First-principles data

scheelite-type CaZnF4
functional: DFT-HSE06
theoretical band gap: 7.63 eV

As1 Cu8 Ga7 O16 [C2/m, No. 12]
functional: r²SCANh
theoretical band gap: 2.54 eV

YSGG (Y3Sc2Ga3O12) [Ia-3d, No. 230]
functional: DFT-HSE06
theoretical band gap: 5.52 eV

Cd1 Ge2 O5 [P-1, No. 2]
functional: DFT-r2SCAN
theoretical band gap: 2.45 eV

Al1 Cr3 Mg2 S8 [R-3m, No. 166]
functional: DFT-HSE06
theoretical band gap: 2.83 eV

Mg4HgCd8Zn3Te16 [I-4]
functional: HSEsol
theoretical band gap: 1.90 eV

Mg3ZnTe4 [P-43m], start: r²SCAN
functional: GW (G₀W₀@r²SCAN)
theoretical band gap: 3.49 eV

BaGe2O5 [Cmce]
functional: DFT-HSE06
theoretical band gap: 3.96 eV

Rh1 Sb1 Se1 [P2_13, No. 198]
functional: DD-r²SCANH with spin-orbit coupling
theoretical band gap: 1.03 eV

Ga2 La4 O1 [I4/mmm, No. 139]
functional: r²SCAN+rVV10
theoretical band gap: 0.00 eV

Pt7 Ru1 S8 Sn8 [P1, No. 1]
functional: DFT-HSE06
theoretical band gap: 0.52 eV

NaAlSiO4 [P213]
functional: DFT-HSE06
theoretical band gap: 6.36 eV

NbO2F [Cc]
functional: DD-r²SCANH with spin-orbit coupling
theoretical band gap: 4.73 eV
measured: NbO2F (ReO3 type, Pm-3m): optical gap 3.1 eV (diffuse reflectance)

Ag8 Co1 S8 Sn3 Te4 [Fmm2, No. 42]
functional: r²SCANh
theoretical band gap: 0.00 eV

Ni1 S3 Sb1 [C2/m, No. 12]
functional: r²SCAN+rVV10
theoretical band gap: 0.27 eV

Ga1 O6 Sc3 [Ia-3, No. 206]
functional: DFT-HSE06
theoretical band gap: 4.40 eV